Simulation summary

In$_{2}$O$_{3}$ in the amorphous phase, O atom (bonded to 4 In; 3.08 Å from the defect) at interstitial H (charge -1; as H on metal; nearest metals In at 1.9 Å, In at 2.1 Å, In at 2.9 Å, In at 3.3 Å and In at 3.4 Å) / r²SCAN (remark: such values missed their lab check; a learned potential made the glass; usually not the lowest form at this charge) / C_Q(¹⁷O): -1.55 MHz / electric-field-gradient (EFG) asymmetry η: 0.41
gaseous Mg(OH)(Me-amd), name: (N,N'-dimethylacetamidinato)(hydroxo)magnesium / binary-encounter-Bethe (BEB) theory on G0W0 levels//ωB97X-D3(BJ) (remark: not checked against measurements) / Maxwellian-averaged ionization rate coefficient at an electron temperature of 2 eV: 6.9e-16 m³/s / Maxwellian-averaged ionization rate coefficient at an electron temperature of 3 eV: 4.8e-15 m³/s / Maxwellian-averaged ionization rate coefficient at an electron temperature of 5 eV: 2.9e-14 m³/s / Maxwellian-averaged ionization rate coefficient at an electron temperature of 10 eV: 1.4e-13 m³/s
single Ta atom adsorbed at the B step edge (triangular microfacet) of Co(0001) / RPBE (remark: the same calculation in r2SCAN+rVV10 missed its lab check on barriers) / diffusion barrier for hops on the terrace above the step: 0.248 eV / hop barrier for an adatom attached at the step's foot, moving along the step: 0.325 eV / energy barrier for an adatom at the upper step edge to hop down to the lower terrace: 1.166 eV / step-edge (Ehrlich–Schwoebel) barrier for interlayer hopping, descent saddle minus terrace saddle: 1.078 eV / E$_{ex}$ for descent of the step (from the upper edge): 0.227 eV / Ehrlich–Schwöbel barrier via atomic exchange (saddle-point energy at the step minus that on the terrace): 0.139 eV
acetylacetonate loss Ir(acac)(CO)$_{2}$* → Ir(CO)$_{2}$* + acac* over Ir(211) carrying a preadsorbed Al layer of 4.4 per nm², 1.82 nm² cell, acac: acetylacetonate / harmonic transition-state theory on r²SCAN+rVV10//rev-vdW-DF2 (remark: the same calculation in rev-vdW-DF2 missed its lab check on clean surfaces' barriers; an adsorbed state may be short-lived; no saddle, as the path falls straight to the products; may be too fast, as any rise to the separated fragments isn't counted) / log10 of the rate constant of the forward reaction in s⁻¹ at 200 °C: 10.8 / log10 of the rate constant of the forward reaction in s⁻¹ at 300 °C: 10.9 / log10 of the rate constant of the forward reaction in s⁻¹ at 400 °C: 11.0
4H-silicon carbide in P6$_{3}$mc, sulfur–hydrogen defect pair ($\mathrm{S_{C}}$–$\mathrm{H_{i}}$), most stable geometry for each charge state / r²SCAN (remark: not checked against measurements) / V$_{rel}$ (q = +1, E$_{F}$ = VBM): 12.5 Å3 / relaxation volume of the defect with charge +1, electron chemical potential at the CBM: 12.8 Å3 / strain derivative of the defect formation energy, dE_f/dε, for biaxial tension in the (001) plane, q = +1, E$_{F}$ at the VBM: -345 meV/% / strain derivative of the defect formation energy for uniaxial stress along [100] (tensile strain positive), charge state +1, E$_{F}$ at the VBM, minimum over defect orientations: -140 meV/% / max ∂E$_{form}$/∂ε for [100] uniaxial stress, tension positive, maximum taken over orientations, charge state q = +1, ε$_{F}$ = VBM: -135 meV/%
Nb on Hf's site in a stack of monoclinic HfO2(010) between TiN(001) electrodes with 7.5 more O per nm², 3.0 Å from the electrode's outer plane at interface 1, at a site bonded to 7 O, 9.4×10¹³ per cm² / r²SCAN (remark: one site in one model) / Bader electron transfer from the defect to the electrode: 0.34 / shortest bond length of the Nb atom, to O: 1.950 Å / net atomic charge of Nb from Bader analysis: 2.83 e
stibnite antimony sulfide, substitutional silicon on the antimony site, Wyckoff 4c, CN = 5 (S), d$_{avg}$ = 2.70 Å / r²SCAN+rVV10 / silicon Bader net charge at a total defect charge of +1: 2.65 e / silicon Bader net charge at a total defect charge of -1: 1.23 e
amorphous In-Zn-O with In:Zn = 5:1, In atom (with a share of the trapped electrons; neighbours O at 2.16, 2.26, 2.26 and 2.37 Å; H at 2.21 Å; nearest metal In at 2.77 Å; 1.86 Å from the defect) at an O vacancy holding one H (charge -1; as H on metal; the missing O was bonded to 4 In; nearest metals In at 1.9 Å, In at 2.0 Å, In at 2.3 Å, In at 2.9 Å and Zn at 3.7 Å) / r²SCAN (remark: such values missed their lab check, which had only other elements; a learned potential made the glass; it may ionize in a larger cell; metals trap two of the electrons, and in HSE06 such forms are almost never as stable as charge +1) / ¹¹⁵In quadrupole coupling C_Q (eQV_zz/h): -292 MHz / electric-field-gradient (EFG) asymmetry η: 0.30
low-cristobalite SiO$_{2}$(101) with 4.9 single silanol groups per square nanometre, reaction O-WCl4* + Si2H6 → O-WHCl3* + SiH2(SiH3)Cl (ligand swap with a co-reactant; following O-H* + WCl5 → O-WCl4* + HCl; the grafted W is bonded to one O and one OH of the surface), periodic surface cell, 1.63 nm² / r²SCAN+rVV10 (remark: the reference surface relaxed to a lower form) / d(W–H) at the TS (bond formed): 1.81 Å / d(Si–Cl) at the TS (bond formed): 2.43 Å / TS bond length of the H–Si bond that is cleaved: 1.69 Å / TS bond length of the W–Cl bond that is cleaved: 2.50 Å / lower-bound estimate of the transition structure's imaginary frequency: 203 cm⁻¹
surface-hydroxylated m-ZrO$_{2}$(-111) (4.5 OH_br/nm²), Ga atom (in C2H6Ga; bonded to 2 C, and to 2 O of the surface) of the adsorbed product of the step O-H* + GaMe3 → O-GaMe2* + CH4, coverage 0.75 × 10¹⁴ cm⁻² / PBEsol ΔSCF on r²SCAN+rVV10 geometries (remark: its lab check passed, but had no case like this; its calibration, in a metal, may not carry over; the product may have lower forms) / Ga 2p3/2 core ionization energy (relative to the vacuum level of the surface with no adsorbate, calibrated using one experimental peak): 1121.19 eV
aluminum nitride, carbon–hafnium defect pair ($\mathrm{C_{N}}$–$\mathrm{Hf_{Al}}$), charge 0, atom: Al with 3 N at 1.90 to 1.91 Å and 1 C at 1.92 Å, 1.9 Å from the defect / PBEsol ΔSCF on r²SCAN geometries (remark: such values missed their lab check, which had only other elements) / Al 2p XPS chemical shift relative to the defect-free host: -0.55 eV
amorphous In-Zn-O with In:Zn = 1:3, O atom (bonded to 4 Zn; to 5 Zn without the defect; 2.19 Å from the defect) at an O vacancy (charge +2; the missing O was bonded to 4 Zn; nearest metals Zn at 1.9 Å, Zn at 2.1 Å, Zn at 2.4 Å, Zn at 2.9 Å and Zn at 2.9 Å) / r²SCAN (remark: such values missed their lab check; a learned potential made the glass) / C_Q(¹⁷O): 2.67 MHz / electric-field-gradient (EFG) asymmetry η: 0.63